* H interstitial in amorphous In-Ga-Zn-O (In:Ga:Zn = 3:1:1), 168-atom sample no. 7, Fermi level at the conduction band minimum, against ½H2: HISS (remark: a learned potential made the glass; not checked against measurements) min. E_f over sites (charge state +1) -1.12 eV, formation energy at the energetically preferred site for net charge -1, taking only the hydride form for the -1 state 0.42 eV, defect formation energy at the lowest-energy site (q = -1, OH beside two trapped electrons) -0.13 eV
* an O vacancy in amorphous In-Ga-Zn oxide (In:Ga:Zn = 4:2:3), 168-atom sample no. 5: HSE06 + transition-state theory with r2SCAN prefactors (remark: a learned potential made the glass; not checked against measurements) effective activation energy of defect diffusion, charge state +2, 100 to 400 °C 1.55 eV, lg(D_0 / cm² s⁻¹), charge state +2, Arrhenius fit over 100–400 °C -0.9